First-principles data

BN (R3m) was studied in DFT (r2SCAN) (remark: no self-trapped carrier was found), where its self-trapped hole (STH) binding energy equals 0.00 eV.

Within DFT (r2SCAN), Cs$_2$CaGeCl$_6$ (Fm$\bar{3}$m, no. 225) is found to have a self-trapped hole (STH) binding energy of 0.96 eV and a single-particle level of the hole polaron measured from the VBM of 2.20 eV.